gas-phase reaction Hf(MeCp)2(CH3)2 + Si(OH)(CH3)(OSiH3)2 → Hf(OSi(CH3)(OSiH3)2)(MeCp)2(CH3) + CH4, second reactant: a molecular model of a silanol beside a methyl; surface modeled: a low-k organosilicate
functional: ωB97X-D3(BJ)
internuclear distance of the reacting H–O bond in the second reactant: 0.96 Å
Mayer's bond order for the reacting hydrogen-oxygen bond in the second-listed reactant: 0.93

product complex of the gas-phase silylation Ru(acac)2(CO)2 + SiH2Cl2 → Ru(SiHCl2)(acac)(CO)2 + Hacac, singlet; Hacac: acetylacetone (enol), acac: acetylacetonate
functional: ωB97X-D3(BJ)
H–O distance (bond formed in the reaction): 1.00 Å
MBO of the H–O bond that forms in the reaction: 0.87